Calculated properties

crystal  system  method  remark  quadrupole coupling C_Q of ¹⁷O [MHz]
a-InGaZnO<sub>4</sub>  O atom (bonded to 1 In, 2 Ga and 1 Zn; 3.63 Å from the defect) at an O vacancy (charge 0; the missing O was bonded to 1 In, 1 Ga and 2 Zn; nearest metals Ga at 1.8 Å, In at 2.3 Å, Zn at 2.5 Å, Zn at 2.5 Å and Zn at 3.2 Å)  LAK on r2SCAN geometries  such values missed their lab check; a learned potential made the glass  -1.13